Computed values

We ran r2SCAN on an ordered alloy with Cu on 1 of 16 Ru sites in Ru (P63/mmc) (Ru15Cu (P-6m2), uncharged cell, stretched in the [0001] direction with all other strains free to relax) (remark: run without spin, though a magnetic state lies lower at the highest stress) and found that its volume change at 1% tensile strain is 0.5 %, its volume change at 2.5% tensile strain is 1.3 %, its volume change at 5% tensile strain is 2.8 %, its volume change at 7.5% tensile strain is 4.3 %, its volume change at 8.8% tensile strain is 5.0 % and its volume change at 10% tensile strain is 5.7 %. When an ordered alloy with Te on 1 of 8 N sites in AlN (P63mc) (wurtzite phase, neutral Al8N7Te cell with P3m1 symmetry, under uniaxial tensile stress in the [0001] direction) is calculated with r2SCAN (remark: the structure may change to another form before the highest stress), the volume change at 9.4% tensile strain is 6.7 %, the volume change at 10% tensile strain is 8.2 %, the volume change at 12.5% tensile strain is 10.0 %, the volume change at 15% tensile strain is 11.9 %, the volume change at 17.5% tensile strain is 13.9 % and the volume change at 19% tensile strain is 15.2 %. When BeO (P63mc) (wurtzite phase, under pure shear stress on the (0001) plane in the [2-1-10] direction) is calculated with r2SCAN, the change in volume when sheared to 21% strain is 0.1 %, the change in volume when sheared to 24.5% strain is 0.0 %, the change in volume when sheared to 28% strain is -0.1 %, the change in volume when sheared to 31.5% strain is -0.3 %, the change in volume when sheared to 35% strain is -0.5 % and the change in volume when sheared to 38.5% strain is -0.9 %. We ran r2SCAN on Ga2O3 (C2/m) (isostructural with β-Ga2O3, b < c < a setting, β = 104°, [001] compressive loading, remaining stresses relaxed to zero) (remark: past the first instability in r2SCAN) and found that its relative volume change at 12% compressive strain is -5.9 %, its relative volume change at 14% compressive strain is -7.2 %, its relative volume change at 16% compressive strain is -8.4 %, its relative volume change at 18% compressive strain is -9.8 %, its relative volume change at 20% compressive strain is -11.2 % and its relative volume change at 22% compressive strain is -12.5 %. We ran r2SCAN on Al3Sc (Pm-3m) (L1_2 structure, equibiaxial tension in the (100) plane with equal in-plane strains, free along the normal) (remark: past the first instability in r2SCAN) and found that its ΔV/V0 at 10% biaxial strain is 14.1 %, its ΔV/V0 at 10.5% biaxial strain is 14.4 %, its ΔV/V0 at 11% biaxial strain is 11.8 % and its ΔV/V0 at 12% biaxial strain is 10.4 %. When CdS (F-43m) (under uniaxial tension along [110], all other stress components relaxed) is calculated with r2SCAN, the volume change at 1% tensile strain is 0.2 %, the volume change at 2.5% tensile strain is 0.6 %, the volume change at 5% tensile strain is 1.0 %, the volume change at 7.5% tensile strain is 1.1 %, the volume change at 10% tensile strain is 1.0 % and the volume change at 12.5% tensile strain is 0.5 %. When Si2N2O (Cmc21) (Si2N2O-type (a > b > c), shear in the [110] direction on the (001) plane, remaining stresses relaxed to zero) is calculated with r2SCAN, the change in volume when sheared to 1.4% strain is 0.0 %, the change in volume when sheared to 3.5% strain is -0.1 %, the change in volume when sheared to 7% strain is -0.2 %, the change in volume when sheared to 10.5% strain is -0.4 %, the change in volume when sheared to 14% strain is -0.6 % and the change in volume when sheared to 17.5% strain is -1.0 %. We ran r2SCAN on CdSe (P63mc) (wurtzite phase, under uniaxial tensile stress in the [0001] direction) and found that its volume change at 1% tensile strain is 0.3 %, its volume change at 2.5% tensile strain is 0.9 %, its volume change at 5% tensile strain is 1.9 %, its volume change at 7.5% tensile strain is 2.9 %, its volume change at 10% tensile strain is 4.1 % and its volume change at 12.5% tensile strain is 5.4 %. When PdSi (Pnma) (MnP-type structure, axes b < a < c, in tension along [100], other stresses relaxed) is calculated with r2SCAN (remark: past the first instability in r2SCAN), the volume change at 15% tensile strain is 2.4 %, the volume change at 17.5% tensile strain is 2.6 % and the volume change at 20% tensile strain is 2.8 %. We ran r2SCAN on NaCl (Fm-3m) (sheared along [110] on (001), cell otherwise free to relax) and found that its change in volume when sheared to 1.4% strain is 0.0 %, its change in volume when sheared to 3.5% strain is 0.0 %, its change in volume when sheared to 7% strain is 0.0 %, its change in volume when sheared to 10.5% strain is -0.1 %, its change in volume when sheared to 14% strain is -0.1 % and its change in volume when sheared to 17.5% strain is -0.2 %. When Si3N4 (P31c) (α-Si3N4-type structure, in shear on (0001) along [-12-10], other stresses relaxed) is calculated with r2SCAN (remark: the indices depend on the axes' setting, which may be turned 180° about c from the usual one), the change in volume when sheared to 21% strain is -1.3 %, the change in volume when sheared to 24.5% strain is -1.8 %, the change in volume when sheared to 28% strain is -2.5 %, the change in volume when sheared to 29.8% strain is -3.0 % and the change in volume when sheared to 30.6% strain is -3.3 %. When MoSi2 (P6222) (C40 structure, uniaxial tension along [2-1-10], all other stress components relaxed) is calculated with r2SCAN (remark: treated as a metal, though r2SCAN gives it a small gap), the volume change at 15% tensile strain is 10.3 %, the volume change at 17.5% tensile strain is 11.9 %, the volume change at 20% tensile strain is 13.4 % and the volume change at 22.5% tensile strain is 14.9 %. When WC (P-6m2) (structure type WC, [2-1-10] tensile test with a constant 2 GPa equal triaxial tensile prestress, otherwise relaxed, stress and strain zeroed after prestressing) is calculated with r2SCAN, the volume change at 1% tensile strain is 0.6 %, the volume change at 2.5% tensile strain is 1.4 %, the volume change at 5% tensile strain is 2.8 %, the volume change at 7.5% tensile strain is 4.2 %, the volume change at 10% tensile strain is 5.7 % and the volume change at 12.5% tensile strain is 7.0 %. When an ordered alloy with Al on 1 of 16 Cu sites in Cu (Fm-3m) (neutral Cu15Al cell with Im-3m symmetry, [110] tension, lateral contraction and shears free to relax) is calculated with r2SCAN, the volume change at 1% tensile strain is 0.3 %, the volume change at 2.5% tensile strain is 0.7 %, the volume change at 5% tensile strain is 1.2 %, the volume change at 6.2% tensile strain is 1.3 %, the volume change at 6.9% tensile strain is 1.4 % and the volume change at 7.5% tensile strain is 1.4 %. We ran r2SCAN on TiAl (P4/mmm) (L10 structure, in uniaxial strain normal to (110), lateral lattice held) (remark: past the first instability in r2SCAN) and found that its volume change at 30% tensile strain is 30.0 %, its volume change at 33% tensile strain is 33.0 %, its volume change at 36% tensile strain is 36.0 % and its volume change at 39% tensile strain is 39.0 %. We ran r2SCAN on an ordered alloy with Zr on 1 of 16 W sites in W (Im-3m) (W15Zr (Pm-3m), neutral cell, [100] uniaxial tension with lateral and shear stresses relaxed) and found that its volume change at 15% tensile strain is 5.5 %, its volume change at 17.5% tensile strain is 5.9 % and its volume change at 20% tensile strain is 6.1 %.